## BaSrIr4 [F-43m], (210) surface
GGA-PBE results
surface energy: 1.01 J/m2

## Pt2Be [No. 139], (105) facet
GGA-PBE results
surface energy: 1.81 J/m2